## RuPtAgAl (F-43m)
HLE17 results
average DOS within approximately ±0.4 eV of the Fermi level: 0.775 states/eV per atom

## Ta2Se (P4/nmm)
r2SCAN meta-GGA results
average DOS within approximately ±0.4 eV of the Fermi level: 0.563 states/eV per atom